DFT results

| Compound | System | Functional | Remark | Initial-state ΔBE(Zn 1s) vs. the Zn mean in the defect-free film [eV] | Initial-state contribution to the Zn 1s binding energy shift, referenced to the same atom with no defect present [eV] |
|---|---|---|---|---|---|
| amorphous In-Ga-Zn-O (In:Ga:Zn = 4:2:3) | Zn atom (bonded to 4 O; to 5 O without the defect; 3.38 Å from the defect) at interstitial H (charge -1; as H on metal; nearest metals In at 1.8 Å, In at 2.0 Å, Ga at 2.8 Å, Zn at 3.3 Å and Zn at 3.4 Å) | r²SCAN | not checked against measurements; a learned potential made the glass; usually not the lowest form at this charge; includes a lasting rearrangement of the glass; without the cell's charged background, about 0.2 eV higher per unit of positive charge; with the core hole its sign may differ | 0.03 | 0.17 |
| amorphous phase of InGaZnO$_{4}$ (3 K/ps quench) | Zn atom (neighbours O at 1.96, 2.02 and 2.03 Å; H at 1.61 Å; nearest metal Zn at 2.65 Å; 1.61 Å from the defect) at an O vacancy holding one H (charge -1; as H on metal; the missing O was bonded to 2 In, 1 Ga and 1 Zn; nearest metals In at 1.3 Å, In at 2.1 Å, Ga at 2.3 Å, Zn at 2.7 Å and Ga at 3.4 Å) | r²SCAN | not checked against measurements; a learned potential made the glass; metals trap two of the electrons, and in HSE06 such forms are almost never as stable as charge +1; without the cell's charged background, about 0.2 eV higher per unit of positive charge; with the core hole its sign may differ | 0.63 | 0.53 |
| amorphous InZnO_x (In/Zn = 1/5) | Zn atom (neighbours O at 1.89, 2.02 and 2.07 Å; H at 1.58 Å; nearest metal Zn at 2.86 Å; 1.58 Å from the defect) at interstitial H (charge -1; as H on metal; nearest metals Zn at 1.6 Å, Zn at 1.9 Å, Zn at 2.4 Å, Zn at 2.4 Å and Zn at 2.9 Å) | r²SCAN | not checked against measurements; a learned potential made the glass; usually not the lowest form at this charge; without the cell's charged background, about 0.2 eV higher per unit of positive charge; with the core hole its sign may differ | 0.47 | 0.22 |
| amorphous In-Ga-Zn oxide (In:Ga:Zn = 2:1:1) | Zn atom (bonded to 4 O and 1 H; to 4 O without the defect; 1.88 Å from the defect) at an O vacancy holding one H (charge -1; as H on metal; the missing O was bonded to 3 In and 1 Zn; nearest metals In at 2.0 Å, In at 2.1 Å, Zn at 2.3 Å, In at 2.5 Å and Zn at 3.3 Å) | r²SCAN | not checked against measurements; a learned potential made the glass; it may ionize in a larger cell; metals trap two of the electrons, and in HSE06 such forms are almost never as stable as charge +1; includes a lasting rearrangement of the glass; without the cell's charged background, about 0.2 eV higher per unit of positive charge; with the core hole its sign may differ | 0.50 | 0.28 |
| amorphous InZnO_x (In/Zn = 1/2) | Zn atom (bonded to 4 O; 3.32 Å from the defect) at an O vacancy holding one H (charge -1; as H on metal; the missing O was bonded to 1 In and 2 Zn; nearest metals Zn at 1.8 Å, Zn at 2.0 Å, In at 2.2 Å, In at 3.2 Å and Zn at 3.3 Å) | r²SCAN | not checked against measurements; a learned potential made the glass; it may ionize in a larger cell; metals trap two of the electrons, and in HSE06 such forms are almost never as stable as charge +1; without the cell's charged background, about 0.2 eV higher per unit of positive charge; with the core hole its sign may differ | 0.64 | 0.21 |
| amorphous InZnO_x (In/Zn = 1/1) | Zn atom (bonded to 4 O; 3.01 Å from the defect) at interstitial H (charge +1; as a hydroxyl; nearest metals Zn at 2.5 Å, Zn at 2.6 Å, Zn at 2.6 Å, Zn at 2.7 Å and Zn at 2.7 Å) | r²SCAN | not checked against measurements; a learned potential made the glass; the structure isn't a minimum in HSE06; includes a lasting rearrangement of the glass; without the cell's charged background, about 0.2 eV higher per unit of positive charge; with the core hole its sign may differ | -0.09 | 0.30 |
| amorphous In-Ga-Zn-O (In:Ga:Zn = 1:3:2) | Zn atom (bonded to 3 O and 1 H; to 4 O without the defect; 1.71 Å from the defect) at an O vacancy holding two H (charge 0; as two H on metals; the missing O was bonded to 2 Ga and 1 Zn; nearest metals Ga at 1.9 Å, Ga at 2.0 Å, Zn at 2.2 Å, Ga at 3.1 Å and Ga at 3.2 Å) | r²SCAN | not checked against measurements; a learned potential made the glass; with the core hole its sign may differ | 0.16 | 0.26 |
| amorphous In-Ga-Zn-O (In:Ga:Zn = 2:2:1) | Zn atom (bonded to 4 O; 3.45 Å from the defect) at interstitial H (charge -1; as a hydroxyl; nearest metals Ga at 2.4 Å, In at 2.6 Å, In at 2.7 Å, In at 3.2 Å and In at 3.2 Å) | r²SCAN | not checked against measurements; a learned potential made the glass; metals trap two of the electrons, and in HSE06 such forms are almost never as stable as charge +1; includes a lasting rearrangement of the glass; without the cell's charged background, about 0.2 eV higher per unit of positive charge; with the core hole its sign may differ | -0.12 | 0.08 |
| amorphous GaZnO_x (Ga/Zn = 1/1) | Zn atom (bonded to 4 O; 3.70 Å from the defect) at an O vacancy holding two H (charge +2; as one H on metal and a hydroxyl; the missing O was bonded to 2 Ga and 1 Zn; nearest metals Ga at 1.7 Å, Ga at 2.1 Å, Zn at 2.2 Å, Zn at 3.3 Å and Zn at 3.5 Å) | r²SCAN | not checked against measurements; a learned potential made the glass; without the cell's charged background, about 0.2 eV higher per unit of positive charge; with the core hole its sign may differ | -0.02 | -0.15 |
| amorphous In-Ga-Zn-O (In:Ga:Zn = 1:2:1) | Zn atom (bonded to 5 O; to 4 O without the defect; 2.32 Å from the defect) at interstitial H (charge +1; as a hydroxyl; nearest metals Zn at 2.3 Å, Ga at 2.5 Å, In at 2.7 Å, Zn at 2.8 Å and Ga at 3.0 Å) | r²SCAN | not checked against measurements; a learned potential made the glass; includes a lasting rearrangement of the glass; without the cell's charged background, about 0.2 eV higher per unit of positive charge; with the core hole its sign may differ | -0.15 | -0.25 |
| amorphous In-Ga-Zn oxide (In:Ga:Zn = 3:2:1) | Zn atom (bonded to 4 O; 3.84 Å from the defect) at an O vacancy holding one H (charge -1; as H on metal; the missing O was bonded to 2 In and 2 Ga; nearest metals Ga at 2.0 Å, In at 2.1 Å, In at 2.2 Å, Ga at 2.2 Å and In at 3.5 Å) | r²SCAN | not checked against measurements; a learned potential made the glass; metals trap two of the electrons, and in HSE06 such forms are almost never as stable as charge +1; without the cell's charged background, about 0.2 eV higher per unit of positive charge; with the core hole its sign may differ | 0.26 | 0.00 |
| amorphous In-Ga-Zn-O (In:Ga:Zn = 5:1:6) | Zn atom (bonded to 4 O; 3.61 Å from the defect) at an O vacancy holding one H (charge +1; as H on metal; the missing O was bonded to 4 In; nearest metals In at 1.9 Å, In at 2.3 Å, In at 2.3 Å, In at 2.4 Å and In at 3.8 Å) | r²SCAN | not checked against measurements; a learned potential made the glass; without the cell's charged background, about 0.2 eV higher per unit of positive charge; with the core hole its sign may differ | 0.18 | 0.10 |